Calculated properties

GGA-PBEsol run on monoclinic Si3GeO8 (C2) finished: calculated largest energy gap near the Fermi level = 4.600 eV, calculated E_gap (HOMO-LUMO) = 4.600 eV
MACE-MPA-0 (machine-learned potential) run on tetragonal La3PTe2 (110) (I4/mmm), 6.3 Å film finished: surface energy σ = 0.42 J/m²
MACE-MPA-0+D3(BJ) (machine-learned potential) run on CdMgZn2O4 (Amm2) finished: bulk modulus B0 = 102 GPa
PBE+D3(BJ) run on hexagonal tungsten diselenide (WSe2) (P63/mmc), vanadium incorporated on the W sublattice, under -4.5% of biaxial strain in the (0001) plane, 1 in 8 finished: cell length a = 3.133 angstrom, unit-cell edge length c = 12.93 angstrom, average distance from the dopant site to its 6 nearest neighbors = 2.457 angstrom, change in cell volume per atom = -0.707 %